At the G₀W₀@r2SCAN (with r2SCAN's spin-orbit coupling added) level, Hg5Zn3S8 (I-4m2) shows a theoretical min. direct gap (G0W0, incl. SOC) of 1.24 eV and a theoretical offset of the smallest direct gap above the band gap in G0W0 with SOC of 0.00 eV.
According to G₀W₀@r2SCAN (with r2SCAN's spin-orbit coupling added), Pb3Zr2TiO9 (P3m1) has a theoretical min. direct gap (G0W0, incl. SOC) of 4.42 eV and a theoretical offset of the smallest direct gap above the band gap in G0W0 with SOC of 0.00 eV.
According to G₀W₀@r2SCAN (with r2SCAN's spin-orbit coupling added), Cd3Te2Cl2 (P42/nmc) has a theoretical min. direct gap (G0W0, incl. SOC) of 2.12 eV and a theoretical offset of the smallest direct gap above the band gap in G0W0 with SOC of 0.00 eV.
According to G₀W₀@r2SCAN (with r2SCAN's spin-orbit coupling added), ScInSe2 (R-3m) has a theoretical min. direct gap (G0W0, incl. SOC) of 1.77 eV and a theoretical offset of the smallest direct gap above the band gap in G0W0 with SOC of 0.88 eV.